Calculated properties

β-Si3N4(0001) with F and NH coverages of 6.0 and 6.0 nm⁻², etch step (*N)SiF3 + HF(g) + H2O(g) → *NH + H2O(g) + SiF4(g) (HF breaking the last Si-N back bond, with H2O as the proton's relay; once the site has reacted with 2 HF), supercell cross-section 1.50 nm² / r2SCAN+rVV10 (remark: one edge is a state of the slab's back) / computed gap of the thin slab with its surface states (before the step): 4.62 eV / computed gap of the thin slab with its surface states (after the step, with any gaseous product gone): 4.61 eV
OH-terminated α-cristobalite SiO2(101) with 4.9 OH nm⁻² as single silanols, reaction O-H* + SnMe(NMe2)3 → O-SnMe(NMe2)2* + HNMe2 (first ligand exchange), slab area 1.63 nm² per cell / HSE06-D3(BJ)//r2SCAN+rVV10 / computed gap of the thin slab with its surface states (before the step): 7.75 eV / highest occupied level of the slab (before the step, relative to vacuum): -9.20 eV / lowest unoccupied level of the slab (before the step, relative to vacuum): -1.44 eV / computed gap of the thin slab with its surface states (at the transition state): 4.58 eV / computed gap of the thin slab with its surface states (after the step, with any gaseous product gone): 4.97 eV / highest occupied level of the slab (after the step, with any gaseous product gone, relative to vacuum): -5.91 eV
α-Al2O3(0001) hydroxylated to 15.3 bridging OH/nm², reaction O-H* + SiMeCl3 → O-SiMeCl2* + HCl (first ligand exchange), slab area 1.37 nm² per cell / HSE06-D3(BJ)//r2SCAN+rVV10 / computed gap of the thin slab with its surface states (before the step): 5.65 eV / highest occupied level of the slab (before the step, relative to vacuum): -6.32 eV / lowest unoccupied level of the slab (before the step, relative to vacuum): -0.67 eV / computed gap of the thin slab with its surface states (after the step, with any gaseous product gone): 5.90 eV / highest occupied level of the slab (after the step, with any gaseous product gone, relative to vacuum): -6.79 eV / lowest unoccupied level of the slab (after the step, with any gaseous product gone, relative to vacuum): -0.89 eV
H/Si(100)-(2×1) with one H at each end of every dimer, reaction Si-H* + ZrI4 → Si-ZrI3* + HI (ligand exchange on a hydrogen-ended surface), slab area 1.18 nm² per cell / HSE06-D3(BJ)//r2SCAN+rVV10 (remark: its k-points omit Γ, so the gap may be too wide) / computed gap of the thin slab with its surface states (before the step): 2.12 eV / highest occupied level of the slab (before the step, relative to vacuum): -5.50 eV / lowest unoccupied level of the slab (before the step, relative to vacuum): -3.38 eV / computed gap of the thin slab with its surface states (at the transition state): 1.80 eV / computed gap of the thin slab with its surface states (after the step, with any gaseous product gone): 1.97 eV / highest occupied level of the slab (after the step, with any gaseous product gone, relative to vacuum): -5.76 eV
(2×1)-reconstructed Si0.5Ge0.5(100) surface with each dimer atom terminated by one hydrogen atom, etch step (*Si)GeH3 → *SiH + GeH2(g) (GeH2 leaving; once the site has reacted with 2 H2), at the Ge initially coordinated to three H (1.53, 1.53, 1.54 Å) and one Si (2.40 Å), cleavage of its 1.53 and 2.40 Å bonds, 1.22 nm² surface cell / HSE06-D3(BJ)//r2SCAN+rVV10 (remark: its k-points omit Γ, so the gap may be too wide; one random arrangement of the alloy; the saddle covers only part of the step) / computed gap of the thin slab with its surface states (at the transition state): 2.22 eV